Simulation summary

Task: estimate the HSE06 hybrid DFT result for the Sn_Si-Zn_Si complex in Si (charge -1, spin 1/2, about C3v symmetry, nucleus: Si with 3 Si at 2.34 to 2.35 Å and 1 Sn at 2.53 Å, 2.53 Å from the atom with the most spin, mean of 3 alike) (remark: the isotropic part lacks core polarization).
Answer: ²⁹Si a_iso -3.90 MHz and ²⁹Si anisotropic hyperfine parameter b (with A∥ = a + 2b) -3.69 MHz